Computed values

[HSE06 + SOC] InP/In0.6875Ga0.3125As0.375P0.625, (110) orientation, at the in-plane lattice constant of InP: conduction band offset ΔE_c (positive if lower in InP) = -0.162 eV, valence band offset ΔE_v (positive if lower in In0.6875Ga0.3125As0.375P0.625) = -0.225 eV, calculated band gap E_g of InP = 1.384 eV, calculated band gap E_g of In0.6875Ga0.3125As0.375P0.625 = 0.997 eV
[a dielectric-dependent hybrid + SOC] β-Al0.5In0.25Ga1.25O3/β-Al1.25In0.25Ga0.5O3, (010) orientation, at the in-plane lattice constant of β-Al0.5In0.25Ga1.25O3: conduction band offset ΔE_c (positive if lower in β-Al0.5In0.25Ga1.25O3) = 0.514 eV, calculated band gap E_g of β-Al0.5In0.25Ga1.25O3 = 5.135 eV, calculated band gap E_g of β-Al1.25In0.25Ga0.5O3 = 5.870 eV